Simulation summary

SiO2(101) (α-cristobalite, 4.9 F nm⁻²), surface Si atom (bonded to 4 O; 2.9 Å below the surface's top heavy atom; one of 4 alike)
functional: PBEsol ΔSCF on r2SCAN+rVV10 geometries
remark: its lab check passed, but had no case like this
core-level Si 2p3/2 binding energy (from the vacuum level, calibrated to one measured line): 109.49 eV

(OH + H)/Si(100)-(2×1) (one pair per dimer, all OH on one side of the row), surface Si atom (bonded to H and 2 Si, and to C of the adsorbate; 1.4 Å below the adsorbate-free surface's top heavy atom) beside reacted acetic acid (inserted into a surface Si-Si bond), at a coverage of 0.85/nm²
functional: PBEsol ΔSCF on r2SCAN+rVV10 geometries
remark: other products may be lower
core-level Si 2p3/2 binding energy (from the vacuum level of the adsorbate-free surface, calibrated to one measured line): 104.09 eV
core-level Si 2p3/2 binding-energy shift (relative to the substrate's own line): 0.38 eV